Formula & Symmetry & Theory & Result \\
\hline
BiIn$_2$Se$_4$ & I4/m & r²SCAN+rVV10 & per-atom electron population of the occupied In(5p) states 1.6; per-atom electron population of the occupied Se(4p) states 4.5; centre of gravity of the occupied Se 4p states with respect to the top of the valence band -2.35 eV \\
MgMnF$_4$ & P2$_1$/c & r²SCAN + SOC & magnetic anisotropy energy density 0.070 MJ/m³; magnetocrystalline anisotropy energy 0.031 meV per magnetic atom \\
Mg$_2$IrIn & I-4m2 & DFT-r2SCAN & E$_{form}$ -0.32 eV atom⁻¹ \\
WRhPt$_4$ & Pmmm & DFT-r2SCAN & stiffness coefficient c$_{44}$ 154 GPa; stiffness coefficient c$_{55}$ 89.5 GPa; stiffness coefficient c$_{66}$ 153 GPa \\
C$_{13}$H$_{17}$BrO$_5$S & P2$_1$ & r²SCAN+rVV10 & energy above the hull (EAH) 203 meV per atom; crystal binding energy relative to isolated atoms 4.60 eV atom⁻¹; density 1.68 g/cm³ \\
LaMgPd$_2$Ga & I-4m2 & DFT-r2SCAN & principal EFG component V$_{zz}$ at the Ga site -2.01 ×10²¹ V/m²; (V$_{xx}$ − V$_{yy}$)/V$_{zz}$ at the Ga site 0.00; Ga quadrupolar coupling constant C$_Q$ (absolute value) 8.31 MHz; highest-frequency Ga NQR line 4.16 MHz \\
Y$_4$GaI$_5$ & C2/m & r²SCAN+rVV10 & average interband ε₂ between 800 and 2500 nm 2.8 \\
Zr4CSb2N & P-3m1 & DFT-r2SCAN & per-atom electron population of the occupied Sb(5p) states 3.6; occupied Sb 5p band centre relative to E$_F$ -3.23 eV; per-atom electron population of the occupied N(2p) states 4.1; occupied N 2p band centre relative to E$_F$ -5.11 eV \\
MgIrPdSn & F-43m & DFT-r2SCAN & average atomic basin volume of magnesium from Bader analysis 5.2 Å³; average atomic basin volume of iridium from Bader analysis 24.3 Å³; average atomic basin volume of palladium from Bader analysis 19.1 Å³; average atomic basin volume of tin from Bader analysis 16.3 Å³ \\
MoPt2-type WPt$_2$ & - & DFT-r2SCAN & PDOS(E$_F$) of tungsten 5d orbitals per eV per atom of W 0.83; PDOS(E$_F$) of platinum 5d orbitals per eV per atom of Pt 0.32 \\
Mg$_4$In$_2$Ga$_5$ & P2/m & DFT-r2SCAN & interband imaginary permittivity ε″ at 0.5 eV 213; interband imaginary permittivity ε″ at 0.75 eV 123; interband imaginary permittivity ε″ at 1 eV 76; interband imaginary permittivity ε″ at 1.25 eV 46; interband imaginary permittivity ε″ at 1.5 eV 32; interband imaginary permittivity ε″ at 2 eV 16 \\
C$_{24}$H$_{26}$Br$_2$Si$_2$ & P-1 & r²SCAN+rVV10 & stiffness coefficient c$_{11}$ 16.1 GPa; stiffness coefficient c$_{12}$ 7.6 GPa; stiffness coefficient c$_{13}$ 7.2 GPa; stiffness coefficient c$_{22}$ 12.6 GPa; stiffness coefficient c$_{23}$ 7.1 GPa; stiffness coefficient c$_{33}$ 25.7 GPa \\